According to r2SCAN-D4/SMD//B3LYP-D4, the aqueous cleavage of the Si-O bond of Si(OH)3-OAs(OH)2 (a cluster model of arsenic-doped oxide) by F⁻ (3 further explicit waters, etchant at 1 mol/L, associative path) (remark: this method missed its lab check; the change with temperature is unreliable) has a log10 of the pseudo-first-order Eyring rate constant per bond in s⁻¹ at 80 °C and 1 mol/L etchant of 6.1.

According to TASK, a Si vacancy near the interface of SiO2 on 4H-SiC(11-20) (5.3 Å into the 4H-SiC from interface 2, at a site bonded to 4 C) (remark: one site in one model; one charge is only metastable; the same calculation in HSE06 missed its lab check) has a -3/-4 CTL referenced to the 4H-SiC VBM of 2.97 eV.

At the r2SCAN+rVV10 level, a substrate-free alpha-Al2O3 film (R-3c corundum) with (11-20) orientation and 10 layers of cations (indexed on a 4.8 × 4.8 × 13.0 Å cell, bare) (remark: not checked against measurements) shows an average net cation charge from Bader analysis in cation layer 1 from the surface, mean of both surfaces of 2.50 e, an average net cation charge from Bader analysis in cation layer 2 from the surface, mean of both surfaces of 2.52 e, an average net cation charge from Bader analysis in cation layer 3 from the surface, mean of both surfaces of 2.52 e, an average net cation charge from Bader analysis in cation layer 4 from the surface, mean of both surfaces of 2.52 e and an average net cation charge from Bader analysis in cation layer 5 from the surface, mean of both surfaces of 2.52 e.

According to TASK on r2SCAN geometries, heavily doped InP (F-43m) with 1.56% substitution of P by Te ([Te] = 3.1×10²⁰ cm⁻³) (periodic array of neutral dopants, at the undoped r2SCAN+rVV10 lattice, no spin-orbit coupling) (remark: not checked against measurements) has a free-electron-to-donor ratio n/ND of 1.

At the transition-state theory on HSE06-D3(BJ)//r2SCAN+rVV10 level, the reaction O-H* + SiPh(OMe)3 → O-SiPh(OMe)2* + MeOH (SiPh(OMe)3 = trimethoxy(phenyl)silane) on amorphous SiO2 with 4.1 OH per nm² (1.45 nm² cell, gas at 10 Pa) (remark: r2SCAN+rVV10 missed its lab check on sticking probabilities; one patch of a glass that a learned potential made; the slab has a lower form) shows an Arrhenius activation energy of the surface reaction starting from the adsorbed state at 250 °C of 1.42 eV, a log10 k_fwd (k_fwd in s⁻¹, adsorbed reactant) at 250 °C of -2.8, a common logarithm of the rate coefficient for the reverse process (per second) at 250 °C of -2.8 and a log10 of the reactive uptake coefficient at 250 °C of -8.2.

At the r2SCAN level, the copper (100) surface [Fm-3m, No. 225] (16.1 Å slab, relaxed in the 1×1 cell, cut between atomic planes 1.79 Å apart, for the Cu atom 1.73 Å below the outermost atom) shows an atomic displacement along the outward surface normal from the bulk-truncated position of 0.01 Å, a displacement parallel to the surface from the ideal bulk site of 0.00 Å, a Bader effective charge Q of 0.02 e and a closest Cu–Cu separation of 2.488 Å.

At the transition-state theory on optB88-vdW//r2SCAN+rVV10 (no better than guessing on published processes) level, the initial uptake of bis(ethylcyclopentadienyl)ruthenium after the inhibitor bis(dimethylamino)dimethylsilane (100 Pa; a layer with a one-molecule gap in each cell wherever it stays, which leaves SiOCH with none) on uncovered Cu(111) compared with a SiOCH surrogate, methylated amorphous SiO2 carrying 2.8 Si-bound CH3 and 1.4 OH per nm² (precursor at 10 Pa) (remark: r2SCAN+rVV10 missed its lab check on sticking probabilities; first steps on ideal surfaces, not a film's selectivity; one patch of a glass that a learned potential made; the limits are for a further step that takes 1 s or no time; the slab may have a lower form; this approach missed its lab check on selectivity; uptake on Cu(111) may be too high; uptake on SiOCH may be too high) shows a lower bound on the uptake rate on Cu(111) relative to that on SiOCH at 150 °C, as log10 of 9.4, a lower bound on the uptake rate on Cu(111) relative to that on SiOCH at 250 °C, as log10 of 9.8, a lower bound on the uptake rate on Cu(111) relative to that on SiOCH at 350 °C, as log10 of 7.6, an upper estimate of log10 of the uptake rate on Cu(111) relative to SiOCH at 150 °C of 18.1, an upper estimate of log10 of the uptake rate on Cu(111) relative to SiOCH at 250 °C of 13.2 and an upper estimate of log10 of the uptake rate on Cu(111) relative to SiOCH at 350 °C of 10.4.

At the LAK ΔSCF on r2SCAN geometries level, an O atom (neighbours Ga at 1.90 Å (which has 4 O), Zn at 2.14 Å (4 O), In at 2.18 Å (4 O), Zn at 2.22 Å (4 O); 2.51 Å from the defect) at an O vacancy (charge +2; the missing O was bonded to 1 Ga and 3 Zn; nearest metals Zn at 2.1 Å, Zn at 2.1 Å, Ga at 2.1 Å, Zn at 2.3 Å and Ga at 3.1 Å) in amorphous InGaZnO4 (a-InGaZnO4) (remark: not checked against measurements; a learned potential made the glass; without the cell's charged background, about 0.2 eV higher per unit of positive charge) shows an O 1s BE shift vs. mean O BE of the defect-free film of 0.86 eV.

According to PBE0-D3(BJ) on r2SCAN+rVV10 geometries, the reaction Si-C + H2S → Si-SH + H-C of one molecule with one Si-C bond in a-SiCN:H with 39 at.% H (modeled as Si36N22C28H54) (at one 1.85 Å bond picked as typical, with the attacked Si bonded to 1 H, 1 N and 2 C, and the leaving C to 1 H and 3 Si at angles of 106°, 110° and 116° to the bond) (remark: barely checked against measurements; the glass is a bond-switching model; probably about 0.2 eV too low, to judge by coupled cluster on molecules) has a TS energy (relative to the isolated molecule and bare glass) of 2.81 eV and an activation energy relative to the molecule's lowest-energy state next to the bond of 3.13 eV.

According to PBEsol+SOC + Landauer transport, Mo at the Σ11 (113) symmetric tilt boundary about [1-10] in fcc Ir (substituting for Ir, 8.16 solute atoms per nm²) (remark: the same calculation in r2SCAN missed its lab check on pure metals' clean boundaries; the solute hardly binds there; the solute's site lies off the boundary plane; may not be converged) has a ΔRA relative to the clean boundary of 0.429 fΩ m², an areal resistance of 0.757 fΩ m², an average reflection probability R of 59.5 % and a Landauer conductance divided by cross-sectional area of 0.7858 ×10¹⁵ S/m².

According to PBEsol, Be-doped rock-salt MgO (2 Be replacing Mg in 16 formula units) (one quasi-random cell, (111) film at +1% biaxial strain, space group P1, pseudocubic axes a ≤ b ≤ c) (remark: the same calculation in r2SCAN+rVV10 missed its lab check; r2SCAN+rVV10 missed a lab check of how strain shifts anatase's soft mode) has a frequency of the a-polarised soft phonon of 430 1/cm, a soft-mode frequency along the b axis of 381 1/cm, a soft-mode wavenumber along c of 377 1/cm, a fraction of the a-axis ionic permittivity due to the soft mode of 0.09, a fraction of the b-axis ionic permittivity due to the soft mode of 0.11 and a soft-mode share of the c-axis lattice permittivity of 0.23.

At the r2SCAN+rVV10 level, centrosymmetric orthorhombic (Pbcn) HfO2 with Si dopants on 6.25% of the metal sites (clamped to the polar phase's (111) plane at +1% biaxial strain, in its own lowest orientation, one quasi-random Hf30Si2O64 cell) shows an effective coordination of Si atoms of 5.4, a mean Si bond length of 1.792 Å, an effective coordination of Hf atoms of 5.8, a mean Hf bond length of 2.086 Å, an effective coordination of O atoms of 2.8 and a mean O bond length of 2.052 Å.